Computed values

Q: What does MACE-MPA-0 (machine-learned potential) give for substitutional palladium on the lithium site (PdLi) (site 2 of 2) in ordered LiTa₀.₅Nb₀.₅O₃ [R3, No. 146] (substitution level 1/8)?
A: The substitution energy is 5.20 eV.

Q: What does DFT (PBEsol) give for Li substituting for Mg in akimotoite (MgSiO3) [R-3] (1 in 8)?
A: The substitution energy is 3.47 eV.

Q: What does PET-OMat-S (machine-learned potential) give for substitutional carbon on the silicon site (CSi) in ordered Sn₀.₈₇₅Si₀.₁₂₅ [P4̄3m, No. 215] (substitution level 1/4)?
A: The substitution energy is 2.58 eV.

Q: What does DFT (PBEsol) give for Ti substituting for Zr in monoclinic ZrO2 [P21/c] (1 in 8)?
A: The substitution energy is 1.55 eV.

Q: What does DFT (r2SCAN) give for Au substituting for Ru (next to 6 Pt and 6 Ru) in Ru2Pt [R32] (1 in 16)?
A: The substitution energy is 1.31 eV.

Q: What does PET-OMAD-S (machine-learned potential) give for Hf substituting for Zr in ZrCuSiAs [P4/nmm] (1 in 8)?
A: The substitution energy is 0.34 eV.

Q: What does DFT (PBE) give for substitutional lanthanum on the zirconium site (LaZr) in ordered Hf₀.₅Zr₀.₂₅Ti₀.₂₅O₂ [I4̄2m, No. 121] (substitution level 1/4)?
A: The substitution energy is 2.70 eV.

Q: What does SevenNet-l3i5 (machine-learned potential) give for Re substituting for Ta in AgTaS3 [Cmcm] (1 in 6)?
A: The substitution energy is 2.85 eV.